Calculated properties

Q: What does r2SCAN+rVV10 give for the yttrium mercury telluride Y7Hg2Te2 [Imm2]?
A: The volume is 28.7 Å³/atom.

Task: estimate the HSE06 result for chalcopyrite zinc tin diphosphide.
Answer: volume 22.8 Å³/atom

Task: estimate the r²SCAN result for Ni13Zn3 [Im-3m].
Answer: volume 10.9 Å³/atom

Q: What does HSE06+D3 give for ordered BiSbTe1.5Se1.5 [R3m]?
A: The volume is 28.7 Å³/atom.